Computed values

Within DFT (PBEsol), the (010) surface of SrLaAgSTe2 (Cmcm) (14.4 Å film) is found to have an E$_{vac}$ − E$_{VBM}$ of 3.70 eV. A neutral N-site vacancy ($\mathrm{V_{N}}$) (site 2 of 2) in molybdenum nitride trichloride (MoNCl$_{3}$) (P$\bar{1}$) (calculated in a cell of 40 atoms) was studied in B3LYP, where its calculated widest band gap in the vicinity of the Fermi level equals 1.065 eV, its calculated energy gap between occupied and unoccupied states equals 0.789 eV and its total spin magnetic moment of the cell equals 3 μ_B. A (100) slab of Fe$_{2}$LaPN (Cmcm) (d$_{slab}$ = 3.7 Å) was studied in SOGGA, where its near-Fermi-level density of states (DOS, window half-width ≈ 0.2 eV) equals 0.832 states/eV per atom. Within SevenNet-0 (machine-learned potential), ordered Cd$_{0.25}$Hg$_{0.5}$Zn$_{0.25}$S (I$\bar{4}$2m) is found to have a lowest optical phonon frequency at Γ (imaginary shown as negative) of 31.02 cm-1. Within optPBE-vdW, C on the B site ($\mathrm{C_{B}}$) in Pt$_{3}$B (P6$_{3}$22) (1 out of 6) (remark: doubtful) is found to have a substitutional energy of 2.18 eV. Within HSE12s, In$_{2}$Ti$_{6}$N (P$\bar{3}$m1) is found to have a near-Fermi-level density of states (DOS, window half-width ≈ 0.2 eV) of 0.877 states/eV per atom. A neutral K vacancy in Rb3KAu2Sb2 (Pm) (32-atom cell) was studied in DFT (PBEsol) (remark: doubtful), where its total spin magnetic moment of the cell equals 0.268 μ_B and its largest on-site spin moment equals 0.040 μ_B. Within hybrid DFT (HSE06), ordered LaAs$_{0.5}$Sb$_{0.5}$ (P4/mmm) (remark: doubtful: it includes the strain energy of another functional's geometry) is found to have a formation enthalpy of -1.62 eV per atom. Fe$_{2}$Nd$_{2}$O$_{3}$Se$_{2}$ (I4/mmm) was studied in DFT (r2SCAN) (remark: doubtful: the cell isn't fully relaxed), where its cell volume per atom equals 16.6 Å^3/atom. Within r²SCAN+D3(BJ), a sheet of AgP2BiSe6 (R-3) (2 layers) is found to have a hole conductivity effective mass (directional harmonic mean) of 1.136 m₀. tetraberyllium boride (Be$_{4}$B) (P4/nmm) was studied in DFT (PBEsol), where its near-Fermi-level density of states (DOS, window half-width ≈ 0.2 eV) equals 0.089 states/eV per atom. ordered Sr$_{0.8}$Ca$_{0.2}$Te (I4/mmm) was studied in MACE-MPA-0 (machine-learned potential), where its cell volume per atom equals 36.9 Å^3/atom. Si on the As site ($\mathrm{Si_{As}}$) (site 2 of 3) in Cu$_{3}$MnSr$_{2}$As$_{4}$ (P$\bar{4}$m2) (1 out of 16) was studied in PBEsol+DMFT (remark: not the ground state), where its max. long-lived d moment (PM state) equals 3.718 μ_B and its max. instantaneous d moment equals 3.824 μ_B. The (11-20) surface of ZnInAsSe (R3m) (4.2 Å film) was studied in hybrid DFT (HSE06), where its calculated smallest valence-to-conduction band gap at the same k-point equals 2.646 eV. Within DFT (r2SCAN), Te on the Sb site ($\mathrm{Te_{Sb}}$) (site 2 of 2) in trizinc diantimonide (Zn$_{3}$Sb$_{2}$) (P$\bar{1}$) (1 out of 12) is found to have a substitutional energy of 0.28 eV. Pb$_{7}$S$_{5}$Se$_{2}$ (P$\bar{1}$) was studied in SG4 (remark: doubtful: the gap is so narrow that the bands may be inverted), where its hole conductivity effective mass (directional harmonic mean) equals 0.119 m₀. Within hybrid DFT (HSE06), Cl on the S site ($\mathrm{Cl_{S}}$) in ordered Mg$_{0.75}$Zn$_{0.25}$S (P$\bar{4}$3m) (1 out of 16) is found to have a calculated widest band gap in the vicinity of the Fermi level of 3.877 eV and a calculated energy gap between occupied and unoccupied states of 0.000 eV. Within DFT (LDA), a neutral C-site vacancy ($\mathrm{V_{C}}$) (site 2 of 2) in germanium carbide (GeC) (P2/m) (supercell size: 32 atoms, chemical potential limit: Ge-rich) (remark: doubtful: it includes the strain energy of another functional's geometry) is found to have a ΔE$_{f}$ of 3.54 eV. Within DFT (PBEsol), Ga3AlNP3 (Cm) is found to have a cell volume per atom of 18.0 Å^3/atom. Within SevenNet-l3i5 (machine-learned potential), Zn4STe3 (Cm) is found to have a formation enthalpy of -0.53 eV per atom. Within PET-OMAD-S (machine-learned potential), W$_{3}$Ta$_{4}$ (Cm) is found to have an incompressibility of 218 GPa. Ti3Rh6Sn2Ge (Immm) was studied in SG4, where its formation enthalpy equals -0.81 eV per atom. ordered Ba$_{0.8}$Sr$_{0.2}$Au (P4/mmm) was studied in DFT (r2SCAN), where its formation enthalpy equals -0.76 eV per atom. Au substituting for Ag in Sr2YAg2 (P4/mbm) (1 in 12) was studied in PET-OMAD-S (machine-learned potential), where its substitutional energy equals -1.06 eV.